Computed values

According to hybrid DFT (HSE06), CsF6Os (space group R-3m, No. 166) has a largest atomic spin magnetic moment of 2.358 μB.